Calculations on Pt<sub>2</sub>Ni<sub>2</sub>GeSi<sub>3</sub> (space group Pm) ((2,2) superlattice) with PBE yield a N(E) within ~0.4 eV of E<sub>F</sub> of 0.297 states/eV per atom.
With r2SCAN+D3(BJ), we obtain for NbMoS4 (space group Cm) a N(E) within ~0.4 eV of E<sub>F</sub> of 0.485 states/eV per atom.
With r2SCAN, we obtain for VTiO<sub>4</sub> (space group Pnc2) a N(E) within ~0.4 eV of E<sub>F</sub> of 0.256 states/eV per atom, a spin polarisation in the vicinity of the Fermi level of 99.72 % and a largest local magnetic moment (spin contribution) of 1.021 μ_B.
Calculations on TiNiCo2Si2 (space group Pmc21) (1 + 1 superlattice) with r2SCAN yield a N(E) within ~0.4 eV of E<sub>F</sub> of 0.690 states/eV per atom.
Calculations on Hf3ZrSiCN2 (space group P1) (2 + 2 superlattice) with PBEsol yield a N(E) within ~0.4 eV of E<sub>F</sub> of 0.311 states/eV per atom.
With LDA, we obtain for TiHfCN (space group P-6m2) ((2,2) superlattice) a N(E) within ~0.4 eV of E<sub>F</sub> of 0.262 states/eV per atom.
With PBE, we obtain for TiSiGe2 (space group P-4m2) a N(E) within ~0.4 eV of E<sub>F</sub> of 0.618 states/eV per atom, a single-crystal elastic constant C11 of 80.41 GPa, a single-crystal elastic constant C12 of 40.78 GPa, a single-crystal elastic constant C13 of 57.41 GPa, a single-crystal elastic constant C33 of 110.3 GPa and a single-crystal elastic constant C44 of -70.04 GPa.
With PBEsol, we obtain for Au<sub>2</sub>PtPd (space group P-6m2) ((3,3) superlattice) (remark: doubtful) a N(E) within ~0.4 eV of E<sub>F</sub> of 0.652 states/eV per atom.
Calculations on Mo<sub>2</sub>CrVN<sub>4</sub> (space group P-3m1) ((1,1) superlattice) with PBEsol (remark: doubtful) yield a N(E) within ~0.4 eV of E<sub>F</sub> of 0.581 states/eV per atom.
Calculations on Au<sub>4</sub>Na<sub>2</sub>KCs (space group Pmmm) ((1,1) superlattice) with WC yield a N(E) within ~0.4 eV of E<sub>F</sub> of 0.144 states/eV per atom.
Calculations on GaSrSi (space group Pmma) ((1,1) superlattice) with revPBE+D3(BJ) yield a N(E) within ~0.4 eV of E<sub>F</sub> of 0.435 states/eV per atom.
With PBEsol, we obtain for WMoGe<sub>2</sub>Si<sub>2</sub> (space group P4mm) ((2,2) superlattice) a N(E) within ~0.4 eV of E<sub>F</sub> of 0.165 states/eV per atom.